At the HSE level, V₂SiO₅ [I4₁/amd] shows a max. atomic spin moment m_s of 1.883 μ_B. According to GGA-PBEsol, VFe2Ga [Fm-3m] (remark: without LO-TO splitting) has a top zone-centre optical mode of 305 cm^-1. According to r2SCAN-L, BaAg₂Si₂ [I4/mmm] (cell parameters taken from BaAg₂Ge₂) has a DOS near E_F (about ±0.2 eV) of 0.373 states/eV per atom. At the GGA-PBEsol level, TaV3Ge2C2 [P3m1] shows a calculated bandgap of 0.00 eV.